First-principles data

monoclinic LaBiS3 (P21/c, #14) | r²SCAN+rVV10 | electron density-of-states effective mass 2.8 m₀ | N_c at 300 K 1.2e+20 cm⁻³ | energy separation between the two lowest conduction bands 0.00 eV | hole eff. mass 1.0 m₀ | m_h* (DOS) 1.8 m₀ | effective DOS N_v (T = 300 K) 5.9e+19 cm⁻³
orthorhombic CaLuCuSe3 (Cmcm, #63) | DFT (r2SCAN) | electron density-of-states effective mass 0.82 m₀ | N_c at 300 K 1.9e+19 cm⁻³ | energy separation between the two lowest conduction bands 0.36 eV | hole eff. mass 0.88 m₀ | m_h* (DOS) 1.2 m₀ | effective DOS N_v (T = 300 K) 3.3e+19 cm⁻³